Pd(100) slab with a single Cu-for-Pd substitution at 3.9 Å depth
functional: BEEF-vdW on rescaled rev-vdW-DF2 geometries
remark: the same calculation in rev-vdW-DF2 missed its lab check on pure metals
substitution energy (Cu taken from solid Cu, Pd returned to solid Pd): -0.28 eV

Ti in place of one Cu atom 3.6 Å below the Cu(100) surface
functional: BEEF-vdW on rescaled rev-vdW-DF2 geometries
remark: the same calculation in rev-vdW-DF2 missed its lab check on pure metals
substitution energy (Ti taken from solid Ti, Cu returned to solid Cu): 0.23 eV
segregation energy (from the like site 5.4 Å deep, negative if this site is favored): 0.07 eV